Calculated properties

We ran r²SCAN+U on MnO24P6Zr4 [No. 148] and found that its site-resolved magnetic moment (Mn) is 4.41 μ_B.
When FeS4Yb2 thiospinel is calculated with r2SCAN meta-GGA, the site-resolved magnetic moment (Yb) is 0.59 μ_B, the site-resolved magnetic moment (Fe) is 3.68 μ_B and the site-resolved magnetic moment (S) is 0.13 μ_B.
When Ag2AlMn2S6 [No. 12] is calculated with r2SCAN meta-GGA, the site-resolved magnetic moment (Ag) is -0.05 μ_B and the site-resolved magnetic moment (Mn) is 3.53 μ_B.
When Cl6CsLiMn [No. 149] is calculated with r²SCAN+U+rVV10, the site-resolved magnetic moment (Mn) is 3.16 μ_B and the site-resolved magnetic moment (Cl) is -0.05 μ_B.
We ran r2SCAN meta-GGA on Ag6Cu6S12Sb4Se [No. 217] and found that its site-resolved magnetic moment (Cu) is 0.17 μ_B and its site-resolved magnetic moment (S) is 0.05 μ_B.
We ran r2SCAN meta-GGA on EuK2O8PW [No. 73] and found that its site-resolved magnetic moment (Eu) is 5.96 μ_B.
We ran r²SCAN+U on TlMnMoO6 [P312] and found that its site-resolved magnetic moment (Tl) is 0.03 μ_B, its site-resolved magnetic moment (Mn) is 2.70 μ_B and its site-resolved magnetic moment (Mo) is 0.12 μ_B.
We ran r2SCAN meta-GGA on B2CIr2Np [No. 139] and found that its site-resolved magnetic moment (Np) is 3.31 μ_B, its site-resolved magnetic moment (Ir) is -0.06 μ_B and its site-resolved magnetic moment (C) is -0.09 μ_B.
We ran r2SCAN meta-GGA on NpO8PoV2 [No. 44] and found that its site-resolved magnetic moment (Np) is 3.04 μ_B and its site-resolved magnetic moment (Po) is 0.03 μ_B.
When CrCuTi2 [No. 123] is calculated with r2SCAN meta-GGA, the site-resolved magnetic moment (Ti) is -0.49 μ_B, the site-resolved magnetic moment (Cr) is 2.09 μ_B and the site-resolved magnetic moment (Cu) is -0.04 μ_B.
We ran r2SCAN meta-GGA on B4Ga3GdO12 [No. 155] and found that its site-resolved magnetic moment (Gd) is 6.89 μ_B.
We ran r²SCAN+U on AgCrF4 [No. 14] and found that its site-resolved magnetic moment (Cr) is 2.39 μ_B.
We ran r²SCAN+U+rVV10 on Cl2I2W [No. 65] and found that its site-resolved magnetic moment (W) is 1.27 μ_B.
We ran r²SCAN+U on LiMn2Na3O6 [No. 12] and found that its site-resolved magnetic moment (Mn) is 2.68 μ_B.
When TiTaFe2 [P4/mmm] is calculated with r2SCAN meta-GGA, the site-resolved magnetic moment (Ti) is -0.67 μ_B, the site-resolved magnetic moment (Ta) is -0.38 μ_B and the site-resolved magnetic moment (Fe) is 1.41 μ_B.
We ran r2SCAN meta-GGA on CaNbNi10 [Pmmm] and found that its site-resolved magnetic moment (Ca) is -0.04 μ_B and its site-resolved magnetic moment (Nb) is -0.15 μ_B.
When Cl6LiNpPb [No. 163] is calculated with r²SCAN+U, the site-resolved magnetic moment (Np) is 3.70 μ_B.
When CrHS2 [No. 62] is calculated with r2SCAN meta-GGA, the site-resolved magnetic moment (Cr) is 2.77 μ_B.
We ran r2SCAN meta-GGA on CuLa5Ni2 [No. 140] and found that its site-resolved magnetic moment (Ni) is 0.10 μ_B and its site-resolved magnetic moment (Cu) is 0.04 μ_B.
When AgGa3(BO3)4 [R32] is calculated with r2SCAN meta-GGA, the site-resolved magnetic moment (Ag) is 0.52 μ_B.
When Cr2Ni3O8 [No. 20] is calculated with r²SCAN+U, the site-resolved magnetic moment (Cr) is -0.81 μ_B.
When Cl6GaSnTi [No. 5] is calculated with r²SCAN+U+rVV10, the site-resolved magnetic moment (Ti) is 0.83 μ_B.
We ran r2SCAN meta-GGA on Mg3ReN4 [Pmn21] and found that its site-resolved magnetic moment (Re) is 0.37 μ_B.
We ran r2SCAN meta-GGA on Rb3CmF8 [No. 139] and found that its Cm magnetic moment is 5.06 μ_B.